With r2SCAN+D3(BJ), we obtain for Mg2Hg4SeS5 in Cm (remark: doubtful: it includes the strain energy of another functional's geometry) an energy of mixing from MgHg2S3 and MgHg2Se3 in the Cmc21 structure of 7.742 meV/atom.